{"compound": "CdInAlGeP4", "space_group": "Pc", "method": "hybrid DFT (HSE06)", "calculated Eg (direct) [eV]": 2.28, "calculated E_gap with SO coupling [eV]": 2.09, "calculated density [g/cm^3]": 4.12, "formation energy ΔEcp relative to the most competing phases [meV per atom]": 4}
{"compound": "CdCu₂SiTe₂S₂", "space_group": "C2", "method": "hybrid DFT (HSE06)", "calculated Eg (direct) [eV]": 1.66, "calculated E_gap with SO coupling [eV]": 1.58, "calculated density [g/cm^3]": 5.18, "formation energy ΔEcp relative to the most competing phases [meV per atom]": 54}
{"compound": "La3O3(O2)2", "space_group": "C2/m", "method": "hybrid DFT (HSE06)", "calculated Eg (direct) [eV]": 2.11}
{"compound": "TlSe-type InGaSe2", "space_group": "I4/mcm", "method": "hybrid DFT (HSE06)", "calculated Eg (direct) [eV]": 0.17}
{"compound": "SnZn₂SiP₄", "space_group": "I-4", "method": "hybrid DFT (HSE06)", "calculated Eg (direct) [eV]": 2.17, "calculated E_gap with SO coupling [eV]": 1.92}
{"compound": "MgTiN2", "space_group": "Pnma", "method": "DFT (r2SCAN)", "calculated Eg (direct) [eV]": 0.93}
{"compound": "chalcopyrite MgSnAs2", "space_group": "I-42d", "method": "hybrid DFT (HSE06)", "calculated Eg (direct) [eV]": 1.30, "calculated E_gap with SO coupling [eV]": 1.21}
{"compound": "Ge4TeSe3", "space_group": "R3m", "method": "r²SCANh", "calculated Eg (direct) [eV]": 0.94, "calculated density [g/cm^3]": 5.11, "formation energy ΔEcp relative to the most competing phases [meV per atom]": 93}